two-component LDA run on LuYC2Br2 (Cm) finished: positron bulk lifetime τb = 264 ps
two-component LDA run on Nb2Pd (Fmmm) finished: positron bulk lifetime τb = 110 ps